mBEEF predicts that YScF6 [Fm-3m] (remark: doubtful) has a mean electron effective mass of 2.48 m_e.
PBEsol gives NbNi8 [I4/mmm] a density of states within about 0.2 eV of the Fermi level of 1.289 states/eV per atom, a spin polarisation near the Fermi level of -21.92 %, a shear modulus (Hill average) of 93.89 GPa, a Young's modulus (Hill average) of 248.1 GPa, an elastic constant C11 of 386.7 GPa and an elastic constant C12 of 112.9 GPa.
r2SCAN+D4 predicts that CuGa3Sb2Se2 [P-4m2] has a formation energy of -0.34 eV/atom.
r2SCAN predicts that GaAlSSe2 [Cc] has a mean electron effective mass of 0.27 m_e.
GAM predicts that Hg2Cd4SeTe5 [P3m1] has a lowest optical phonon at the zone centre (negative if imaginary) of 15.59 cm⁻¹.
HSE03 gives Cu2SnS3 [Imm2] a lowest optical phonon at the zone centre (negative if imaginary) of 64.87 cm⁻¹.
TASK gives KCaI2Br [P1] ((001) in-plane biaxial strain of +1%) a calculated smallest direct gap of 6.319 eV.
SevenNet-0 (machine-learned potential) gives NiBiTe [Pmn21] a shear modulus (Hill average) of 10.97 GPa, a Young's modulus (Hill average) of 31.29 GPa, a Poisson's ratio (Hill average) of 0.426, a longitudinal speed of sound in a polycrystal of 3.026 km/s, a transverse speed of sound in a polycrystal of 1.086 km/s and an elastic Debye temperature of 128.2 K.
PET-OMAD-S (machine-learned potential) gives chalcopyrite MgSiN2 (+3% biaxial strain parallel to (001), zero out-of-plane strain) an energy relative to the unstrained cell of 22.17 meV/atom and a mean in-plane stress, positive in tension of 10.45 GPa.
HSE06 gives Zr2TaNbGe2 [Immm] ((001) in-plane biaxial strain of -3%) a volume of 17.7 Å³/atom.
DD-RSH-CAM gives ScGa4AlAs6 [P3m1] (lattice parameters set to ScGa4AlP6 values) a calculated band gap of 1.50 eV.
r2SCAN gives RbLaAu2Br6 [R3] (remark: doubtful) a hole mass (harmonic mean over directions) of 0.872 m_e.
LDA predicts that Ca3At2I4 [P-1] (remark: doubtful) has a mean electron effective mass of 0.61 m_e.
PBEsol predicts that Hf2Ta2C3N [Pmmm] has a volume of 11.4 Å³/atom.
PBEsol predicts that cubic CdO2 [Pa-3] ((110) in-plane biaxial strain of -2.4%) has a calculated smallest direct gap of 1.337 eV.
PBE0+SOC gives stannite Cu2HgSiTe4 (uniaxial [100] strain of +0.8%) a volume of 28.2 Å³/atom.
PBEsol predicts that GaAl4P5 [Imm2] has a calculated smallest direct gap of 1.487 eV.
PET-MAD-S 1.6 (machine-learned potential) predicts that Zr2Bi [I4/mmm] (remark: without LO-TO splitting) has a highest zone-center phonon frequency of 226 cm-1.
HSE06 gives YZrSnC [P-3m1] an elastic constant C33 of 206.4 GPa, an elastic constant C44 of 67.23 GPa, a Poisson's ratio (Hill average) of 0.237, a longitudinal speed of sound in a polycrystal of 5.542 km/s, a transverse speed of sound in a polycrystal of 3.252 km/s and an elastic Debye temperature of 396.0 K.
r2SCAN predicts that TaNb2N3 [Amm2] has a volume of 10.8 Å³/atom.
PET-OMAD-S (machine-learned potential) predicts that Sc4Pt4Bi3Sb [P-43m] has a shear modulus (Hill average) of 49.32 GPa, a Young's modulus (Hill average) of 128.2 GPa, a highest zone-centre vibration of the computed cell of 232.6 cm⁻¹, an energy of mixing from ScPtSb and ScPtBi in the F-43m structure of 1.138 meV/atom, a Poisson's ratio (Hill average) of 0.300 and a longitudinal speed of sound in a polycrystal of 3.997 km/s.
PBEsol+SOC predicts that VZnBr4 [C2/m] (remark: not the ground state) has a net magnetic moment of 0.50 μB/atom.
LDA+U predicts that LiAg3HfSe4 [P-43m] has a static dielectric constant of 9.1.
PBEsol gives K2LuTlI6 [R3] a bulk modulus of 13 GPa.